Computed values

diamond cubic Si (Fd-3m), Zn on Si's site next to interstitial F, charge +1, spin 1, about Cs symmetry, nucleus: Si with 3 Si at 2.32 to 2.34 Å and 1 Zn at 2.44 Å, with the most spin by DD-PBE0 on HSE06 geometries (remark: the ground state is unsure; not fully relaxed; sensitive to the k-mesh; the isotropic part lacks core polarization) => ²⁹Si isotropic hyperfine coupling constant -17.3 MHz, ²⁹Si anisotropic hyperfine parameter b (with A∥ = a + 2b) -14.2 MHz
4H-carborundum, B_{C}-B_{C} pair, 4H polytype, charge -1, spin 1/2, on the quasi-cubic site of C and the quasi-cubic site of C, about Cs symmetry, nucleus: Si with 3 C at 1.89 to 1.90 Å and 1 B at 1.92 Å, 1.92 Å from the atom with the most spin, mean of 2 alike by DD-PBE0 on HSE06 geometries (remark: the isotropic part lacks core polarization) => ²⁹Si isotropic hyperfine coupling constant 12.1 MHz, ²⁹Si anisotropic hyperfine parameter b (with A∥ = a + 2b) 0.36 MHz